Simulation summary

Cs2FeCdC6N6 (Fm-3m, No. 225), at 8 GPa by hybrid DFT (HSE06) => lattice constant a 10.37 Å, density 3.520 g/cm³, mean distance to the nearest neighbour 1.581 Å, shortest distance from N to its first shell of neighbours 1.158 Å, longest distance from N to its first shell of neighbours 1.158 Å, change in volume -11.10 %